Cu1 Pd2 Pt1 (Cmcm, orthorhombic), (001) surface, 7.6 Å film | DFT-r2SCAN (remark: doubtful) | density of states within about 0.2 eV of the Fermi energy 1.393 states/eV per atom
Co5 Cu1 Ni6 (Cmmm, orthorhombic), Ga_Co defect (site 2 of 3), 1 in 15 | DFT-r2SCAN | density of states within about 0.4 eV of the Fermi energy 0.835 states/eV per atom | spin polarization near the Fermi level -65.89 % | total magnetization of the cell 37.68 μ_B | maximum local spin moment 2.021 μ_B
Nb2 O5 (P2_1/m, monoclinic) | HSE06+D3 | calculated band gap 4.34 eV [expt.: Nb2 O5 (phase not stated): band gap 3.4 eV (approximate)]
Al2 Co1 Fe1, thin (110)-oriented layer, about 8 Å thick, with Ir for the outermost Co | DFT-PBEsol | density of states within about 0.2 eV of the Fermi energy 0.949 states/eV per atom | spin polarization near the Fermi level -41.55 % | maximum local spin moment 1.861 μ_B
Mg2CuInSe4 (Cm), Sn substituting for In, 1 in 6 | DFT-PBEsol (remark: doubtful) | total magnetization of the cell 0.266 μ_B | maximum local spin moment 0.034 μ_B
BaZnO2 (Pna21), (010) surface, 7.3 Å film | PBEsol+D3(BJ) (remark: doubtful: it includes the strain energy of another functional's geometry) | surface energy per unit area 1.05 J m⁻²
C15 YbIr2, Yb_Ir^0 defect, 24-atom cell, Ir-rich | DFT-HSE06 (remark: doubtful: it includes the strain energy of another functional's geometry) | defect formation enthalpy ΔHf 2.85 eV
B2 Cu1 O5 Ra1 (C2, monoclinic), Fe_Cu defect, 1 in 6 | DFT-r2SCAN | calculated maximum bandgap in the neighbourhood of the Fermi energy 1.263 eV | calculated energy gap between occupied and unoccupied states 0.060 eV
In4Ga3P2As5 (R3m), neutral In vacancy (site 2 of 4), 42-atom cell, from the pure elements | r²SCAN+D3(BJ) (remark: doubtful: it includes the strain energy of another functional's geometry) | defect formation enthalpy ΔHf 3.56 eV
Ba1 In1 Pd1 (P2_13, cubic), (110) surface, 10.1 Å film | DFT-PBEsol | surface energy per unit area 0.62 J m⁻²
La2 Rh3 Zn1 (R-3m, rhombohedral), v_Rh^0 defect, 24-atom cell | DFT-r2SCAN | average outward relaxation of the first-neighbor shell around the defect -0.001 Å | largest atomic shift in the host crystal 0.244 Å
Co1 Cu1 P1 (P4/nmm, tetragonal) | PET-OMat-S (machine-learned potential) | volume 11.6 Å³ per atom
CaAl2Se4 (Cccm) | r²SCAN+D3(BJ) | calculated maximum bandgap in the neighbourhood of the Fermi energy 3.535 eV | calculated energy gap between occupied and unoccupied states 3.535 eV
Mg2La3Ga9 (C2/m), neutral Mg-on-Ga antisite (3-fold site), 28-atom cell, from the pure elements | DFT-PBEsol | defect formation enthalpy ΔHf 0.66 eV
Ag1 Cu3 Ti2 (P3m1, trigonal), (11-20) surface, 6.7 Å film | MACE-MPA-0 (machine-learned potential) | surface energy per unit area 1.18 J m⁻²
C2 Y3 (P-3m1, trigonal), (11-20) surface, 7.2 Å film | DFT-r2SCAN | calculated lowest direct band-gap energy E_dir 0.304 eV
LaRh6Se8 (R-3), neutral Se vacancy (3-fold site), 30-atom cell | DFT-r2SCAN | density of states within about 0.4 eV of the Fermi energy 0.486 states/eV per atom
Mg1 S2 Zn1 (Pmn2_1, orthorhombic), (100) surface, 11.7 Å film | HSE03 | calculated lowest direct band-gap energy E_dir 3.826 eV
As1 B5 P3 Sb1 (R3m, rhombohedral), Ge_P defect (site 3 of 3), 1 in 12 | DFT-r2SCAN | unit-cell edge length a 3.349 Å | cell parameter along the c axis 41.37 Å | mean dopant-site bond length (CN = 4) 2.080 Å | volume change per atom 0.585 %
La6 Pt1 Zn5 (Cmmm, orthorhombic), (010) surface, 7.8 Å film | DFT-PBEsol | workfunction 3.19 eV
Mg2MnO3 (Immm), Au substituting for Mn, 1 in 6 | DFT-PBEsol (remark: doubtful: it relaxed to a cell whose proportions differ from the given one's by over 8%) | substitution energy 3.26 eV
Ir1 Pb1 Sn3 (Aem2, orthorhombic) | DFT-r2SCAN | average distance d_avg from Pb to the 2 nearest atoms 2.903 Å
Ba1 Ni1 O3 (P6_3mc, hexagonal), Ge_Ni defect, 1 in 6 | DFT-PBEsol | unit-cell edge length a 5.607 Å | cell parameter along the c axis 4.815 Å | mean dopant-site bond length (CN = 6) 1.909 Å | volume change per atom 1.200 %
BaRhZn2 (R3m) | PET-OMat-S (machine-learned potential) | compression modulus 46 GPa
Sr2Rh4BiSb3 (C222), neutral Sr vacancy, 30-atom cell, from the pure elements | DFT (LDA) (remark: doubtful: it includes the strain energy of another functional's geometry) | defect formation enthalpy ΔHf 4.17 eV
Ag1 Au1 Ba4 F2 O4 (C2/m, monoclinic) | DFT-HSE06 | Hill shear modulus 12.73 GPa | Hill-averaged Young's modulus 35.06 GPa | excess enthalpy over a mechanical mixture of R-3m Ba2AuO2F and R-3m Ba2AgO2F -0.277 meV atom⁻¹ | Poisson's ratio from the Hill-averaged bulk and shear moduli 0.377 | polycrystalline longitudinal elastic wave velocity vl 3.334 km/s | transverse acoustic velocity vT in polycrystalline form 1.481 km/s
Bi1 Ir1 O4 (P2_1/c, monoclinic), (001) surface, 7.3 Å film | DFT-r2SCAN | mean nearest-neighbour (NN) spacing 1.965 Å | z_max − z_min of the slab's atomic positions 6.390 Å | shortest interatomic distance d_min 1.842 Å
Mn2Fe (C2/m), (100) surface, 8.6 Å film | DFT-PBEsol (remark: doubtful) | magnetization M 0.15 μB/atom
CaMnNiP2 (I-4m2), (100) surface, 7.5 Å film | rMS-RPBEl | density of states within about 0.2 eV of the Fermi energy 0.467 states/eV per atom | spin polarization near the Fermi level 9.32 % | maximum local spin moment 3.213 μ_B
Al4 Ge2 La1 Ni1 (R-3m, rhombohedral), v_Ge^0 defect, 32-atom cell | DFT-r2SCAN | average outward relaxation of the first-neighbor shell around the defect 0.001 Å | largest atomic shift in the host crystal 0.069 Å
Cd5 S1 Te4 (Imm2, orthorhombic), (100) surface, 4.5 Å film | WC | ionization potential 5.52 eV
Co1 O6 Pt1 Sr2 (I4/m, tetragonal), (100) surface, 10.5 Å film | DFT-r2SCAN (remark: doubtful) | surface energy per unit area 1.05 J m⁻²